[a learned potential] CsCl-type RhZn, pair: Rh Zn: cost of the cheapest exchange of two atoms by a learned potential, in cells that it relaxed and DFT didn't = 1.23 eV, height of the lowest other order in the smallest cells, or in any if it lies clearly below the crystal, by a learned potential, in cells that it relaxed and DFT didn't = 76 meV per atom